First-principles data

According to PBEsol (partly with r²SCAN force constants) + T-matrix, an As substitutional on Si (AsSi) in 4H-silicon carbide (4H polytype, quasicubic silicon site, +1 charge state) (remark: not checked against measurements; the defect's scattering is probably a little low; a weak resonance can come from the cell's size) has a phonon frequency at the scattering resonance of 6.3 THz.
According to HSE06 (partly with r²SCAN force constants) + T-matrix, a Nb substitutional on Si (NbSi) in zincblende GeSi (ordered cell, defect charge -1, 2S = 2) (remark: not checked against measurements; leaves out scattering by the defect's spin or reorientation; from a small supercell, whose images affect the defect strongly; the real, disordered material conducts heat much less well) has a phonon frequency at the scattering resonance of 2.0 THz.
At the HSE06 (partly with r²SCAN force constants) + T-matrix level, a Nb substitutional on Si (NbSi) in beta-silicon nitride [P6₃/m] (q = +1) (remark: not checked against measurements; the defect's scattering is probably a little low; a weak resonance can come from the cell's size; this method makes the pure crystal's conductivity far too high) shows a phonon frequency at the scattering resonance of 4.5 THz.
At the r²SCAN + T-matrix level, Gd on Ga's site in wurtzite GaN [P63mc] (neutral) (remark: not checked against measurements) shows a phonon frequency at the scattering resonance of 2.6 THz.
According to HSE06 (partly with r²SCAN force constants) + T-matrix, an Al substitutional on In (AlIn) in zincblende indium(III) phosphide [F-43m] (electrically neutral) (remark: not checked against measurements) has a phonon frequency at the scattering resonance of 3.2 THz.
According to PBEsol (partly with r²SCAN force constants) + T-matrix, an interstitial Al atom (Alᵢ) in carbon [Fd-3m] (defect charge +2, spin magnetic moment 1 μB) (remark: not checked against measurements; leaves out scattering by the defect's spin or reorientation; from a small supercell, whose images affect the defect strongly) has a phonon frequency at the scattering resonance of 8.9 THz.
At the HSE06 (partly with r²SCAN force constants) + T-matrix level, an interstitial Zn atom (Znᵢ) in diamond cubic silicon (defect charge +1, spin magnetic moment 1 μB) (remark: not checked against measurements; leaves out scattering by the defect's spin or reorientation) shows a phonon frequency at the scattering resonance of 2.6 THz.
According to PBEsol (partly with r²SCAN force constants) + T-matrix, a C substitutional on As (CAs) in zincblende gallium(III) arsenide [F-43m] (q = -1) (remark: not checked against measurements; the defect's scattering is probably a little low; a weak resonance can come from the cell's size) has a phonon frequency at the scattering resonance of 3.4 THz.
At the PBEsol (partly with r²SCAN force constants) + T-matrix level, Ga on B's site in cubic BAs [F-43m] (neutral) (remark: not checked against measurements) shows a phonon frequency at the scattering resonance of 3.4 THz.
At the PBEsol (partly with r²SCAN force constants) + T-matrix level, a S substitutional on N (SN) in 2H-aluminum nitride (q = +1) (remark: not checked against measurements; the defect's scattering is probably a little low; a weak resonance can come from the cell's size) shows a phonon frequency at the scattering resonance of 4.7 THz.
According to HSE06 (partly with r²SCAN force constants) + T-matrix, a Hf substitutional on Al (HfAl) in α-aluminum oxide [R-3c] (zero net charge, N↑ − N↓ = 1) (remark: not checked against measurements; leaves out scattering by the defect's spin or reorientation; the force constants are rough) has a phonon frequency at the scattering resonance of 2.9 THz.
According to r²SCAN + T-matrix, a Na substitutional on B (NaB) in c-boron nitride (charge state +1, 3 unpaired electrons) (remark: not checked against measurements; the defect's scattering is probably a little low; a weak resonance can come from the cell's size; leaves out scattering by the defect's spin or reorientation) has a phonon frequency at the scattering resonance of 5.3 THz.